Formula  Method  Surface energy of the lowest termination of (001) [J/m²]
anti-bixbyite Mg<sub>3</sub>P<sub>2</sub>  r²SCAN+rVV10  1.191